Calculated properties

crystal  symmetry  system  theory  density of electronic states g(E) within roughly 0.4 eV on either side of the Fermi level [states/eV per atom]
Cu1 Ge2 La2 Pd1  P6̄m2  neutral missing copper atom, 24-atom cell  r²SCAN  0.555